{"formula": "clean AlAs(001)-c(4×4)β", "case": "reaction Si2H6(g) → SiH3* + SiH3* (dissociative adsorption) at the two atoms of one dimer (bare As and bare As), mid-block dimer, 1.28 nm² cell", "xc": "HSE06-D3(BJ)//r2SCAN+rVV10", "remark": "r2SCAN+rVV10 missed its lab check on barriers; other bonds change too", "reverse barrier [eV]": 0.96}
{"formula": "adsorbate-free GaN(101̄0)", "case": "etch step *GaCl + Cl2(g) → *GaCl-Cl + Cl (on 1 N), where Cl is shared with Ga (Cl2 splitting its Cl-Cl bond; once the site has reacted with 1 Cl2), A = 0.99 nm² per surface cell", "xc": "ωB97M-V//r2SCAN+rVV10", "remark": "not checked against measurements; a barrierless path may exist; a higher saddle may lie on the way; a lower path may exist; other bonds change too; the product is barely a minimum; the product isn't quite the equation's; the saddle covers only a later part of the step; the saddle covers only part of the step", "reverse barrier [eV]": 0.04}